Computed values

compound & space group & functional & result & experimental value \\
\hline
Mn2TiO6 & Pm, no. 6 & r2SCAN+rVV10 & ρ_calc 4.69 g/cm3; energy above the lowest-energy combination of other phases 34 meV/atom; cohesive energy per atom 5.69 eV per atom & - \\
zircon-type PuSiO4 & - & r2SCAN & ρ_calc 7.39 g/cm3; energy above the lowest-energy combination of other phases 44 meV/atom; cohesive energy per atom 6.47 eV per atom & density 7.366 g/cm³ (α, tetragonal) \\
Sr3MnAsF5 & R3m & r2SCAN+U & ρ_calc 4.40 g/cm3; energy above the lowest-energy combination of other phases -7 meV/atom & - \\
Cs2AgCuF8 & Immm, no. 71 & r2SCAN+rVV10 & ρ_calc 4.82 g/cm3; energy above the lowest-energy combination of other phases 36 meV/atom; cohesive energy per atom 3.40 eV per atom & - \\